Computed values

| Crystal | Case | Functional | Remark | Result |
|---|---|---|---|---|
| Si/Ti-terminated (210) face of TiSi with one platinum atom substituted at a top-layer silicon site | a > c > b | r2SCAN+rVV10 on rescaled rev-vdW-DF2 geometries | the same calculation in rev-vdW-DF2 missed its lab check on pure metals | substitutional energy of Pt at the Si site (μ_Pt and μ_Si from the pure solids) 0.69 eV; segregation energy E<sub>seg</sub> with respect to the same type of site at a depth of 5.0 Å (negative if this site is favoured) 0.27 eV |
| single Ir dopant replacing a host atom 2.3 Å under the Ru(10-11) surface | - | r2SCAN+rVV10 on rescaled rev-vdW-DF2 geometries | the same calculation in rev-vdW-DF2 missed its lab check on pure metals | substitutional energy of Ir at the Ru site (μ_Ir and μ_Ru from the pure solids) -0.10 eV; segregation energy E<sub>seg</sub> with respect to the same type of site at a depth of 4.4 Å (negative if this site is favoured) 0.14 eV |
| W substituting for one Ti atom 4.5 Å beneath the Si-terminated (021) surface of C49-TiSi<sub>2</sub> | axis setting a < c < b | r2SCAN+rVV10 on rescaled rev-vdW-DF2 geometries | the same calculation in rev-vdW-DF2 missed its lab check on pure metals; the real surface would probably be partly covered by its own adatoms | substitutional energy of W at the Ti site (μ_W and μ_Ti from the pure solids) 1.62 eV |
| H in place of one Si atom 1.6 Å below the Ni/Si-terminated NiSi(010) surface | axes b < a < c, H sits at the side of the vacancy, whose formation is included | RPBE on rescaled rev-vdW-DF2 geometries | the same calculation in rev-vdW-DF2 missed its lab check on pure metals; metastable, as a structure with a displaced host atom lies lower | E<sub>f</sub>(H_Si) with μ_H = ½ E(H<sub>2</sub>, g) and μ_Si from bulk Si 1.39 eV; segregation energy E<sub>seg</sub> with respect to the same type of site at a depth of 5.0 Å (negative if this site is favoured) -0.14 eV |